{"formula": "Hf3ZrN2", "sg": "Pm", "xc": "r²SCAN", "modulus of rigidity [GPa]": 112, "Young's modulus E [GPa]": 281}